Within HSE06 on r2SCAN+rVV10 geometries, Sc-doped layered hexagonal AlN (8.33% of cation sites, layers held flat) (zero stress, one Al44Sc4N48 special quasirandom structure (SQS)) (remark: not checked against measurements) is found to have a relative energy with respect to the wurtzite phase of 172.2 meV per formula unit.

the B20 CoSi(001) / 7 atomic planes of N-terminated rock-salt TiN(111) / B20 CoSi(001) junction (stack listed bottom to top, 5:12:5 surface unit cells, maximum strain 2.4%, twist between close-packed rows of successive crystals 7° then 7°) was studied in PBEsol + Landauer transport (remark: the same calculation in r2SCAN missed its lab check on sharp joins of pure metals; an idealized interface; may not be converged; sensitive to the cell, as the crystal has few channels; its magnetic state is unsure), where its resistance-area product equals 33.2 fΩ m², its electron reflection coefficient R (mean) equals 70.8 % and its conductance per area from the Landauer formula equals 0.02130 ×10¹⁵ S/m².

Within r2SCAN+rVV10, octafluorocyclobutane adsorbed on amorphous InGaZnO4 with 6.9 OH per nm² (adsorbed as the whole molecule, 0.86 per square nanometre) (remark: one small patch, and a learned potential made the glass; the surface is metastable, as it has a lower form) is found to have a shortest nonbonded F···Ga distance between adsorbate F and surface Ga of 2.90 Å and a largest change in C-F bond length on adsorption of 0.010 Å.

the SnH + Br channel of gas-phase SnHBr dissociation was studied in B2GP-PLYP-D3(BJ)//ωB97X-D3(BJ) (remark: not checked against measurements), where its bond dissociation energy at 0 K equals 3.33 eV.